{"compound": "InGa₃Te₄", "space_group": "P3m1, No. 156", "method": "PBE+D3(BJ)", "lowest optical phonon at the zone centre (negative if imaginary) [cm⁻¹]": 18.27}